Computed values

compound  system  functional  remark  substrate-clamped piezoelectric response d33,f along c [pm/V]
Ge- and Ce-codoped o-ZrO$_2$ (Pca2₁), Ge at 6.25% and Ce at 6.25% of the cation sublattice  zero stress, single Zr$_{28}$Ge$_2$Ce$_2$O$_{64}$ SQS, single domain, axis 1 ∥ long axis, axis 3 ∥ P (fluorite reference)  DFT-HSE06  not checked against measurements; the polar phase is strongly distorted  -12.76